Compound & System & Theory & Remark & Result \\
\hline
near-interface V_C for SiO2 on polar-face 4H-SiC (model 3) & distance 3.2 Å into the 4H-SiC layer from interface 2, 4H-SiC C-face (000-1) / SiO2, site with 4 bonds to Si & DFT-HSE06 & one site in one model; a nearby site is lower; a lower state of another sort isn't counted; includes a wider rearrangement of the stack; the carrier is trapped on other atoms nearby; involves a charge that breaks a bond of the interface's own; this method missed its lab check & effective correlation energy U for defect charge q = 0 1.89 eV \\
interstitial hydrogen near the interface between amorphous ZrO2 and the underlying amorphous Al2O3 & 1.4 Å inside a-Al2O3 from interface 2, coordinated by 1 O (q = +1) or 1 Zr (q = -1) & DFT-HSE06 & one site in one model; includes a wider rearrangement of the stack; the H stays a proton, with its electrons on the stack's own atoms; its depth differs with its charge; this method missed its lab check & effective correlation energy U for defect charge q = 0 -1.46 eV \\
near-interfacial V_Ge center in an Al2O3-on-Ge(001) stack & 4-fold Ge-coordinated site in Ge, 7.6 Å away from interface 1, where the upper Ge(001) face meets Al2O3 & DFT-HSE06 & one site in one model; a nearby site is lower; a lower state of another sort isn't counted; not converged with the cell's size; this method missed its lab check & effective correlation energy U for defect charge q = -2 0.51 eV \\
an O vacancy near the interface of Al2O3 on As-terminated In0.5Ga0.5As(001) & 5.2 Å into the amorphous Al2O3 from interface 1, the upper As-terminated (001) face of In0.5Ga0.5As against Al2O3, at a site bonded to 3 Al & TASK & one site in one model; not converged with the cell's size; a lower structure may be missing; the same calculation in HSE06 missed its lab check & effective correlation energy U for defect charge q = +1 -0.25 eV \\
N_O near the interface of the SiO2-capped polar faces of Al0.25Ga0.75N & 2.1 Å into a-SiO2 from interface 2, N-face Al0.25Ga0.75N(000-1)/a-SiO2, site bonded to 1 Ga and 1 Si & TASK & one site in one model; the same calculation in HSE06 missed its lab check & effective correlation energy U for defect charge q = +1 0.53 eV; effective correlation energy U for defect charge q = 0 0.95 eV \\
O interstitial near where Al2SiO5 meets the (0001) face of GaN & 0.0 Å into the amorphous Al2SiO5 from interface 2, the N face, (000-1), of GaN against Al2SiO5, bonded to 1 Al + 3 Ga at charge +2, bonded to 1 Ga + 2 Si at charge -2 & DFT-r2SCAN & one site in one model; its depth differs with its charge; the same calculation in HSE06 missed its lab check & effective correlation energy U for defect charge q = 0 2.44 eV \\
near-interface V_As in a pseudomorphic Al0.25Ga0.75As/GaAs(001) heterostructure & distance into Al0.25Ga0.75As from interface 1: 5.0 Å, first coordination shell of 1 Al and 3 Ga & HISS & one site in one model; includes a wider rearrangement of the stack; not converged with the cell's size; the same calculation in HSE06 missed its lab check & effective correlation energy U for defect charge q = -1 0.46 eV \\
S_O near the amorphous HfO2/WS2 monolayer heterointerface & distance to interface 1 = 1.3 Å, in a-HfO2, Hf coordination number 3 & r2SCAN+rVV10 & one site in one model; includes a wider rearrangement of the stack; the same calculation in HSE06 missed its lab check & effective correlation energy U for defect charge q = +1 -0.67 eV \\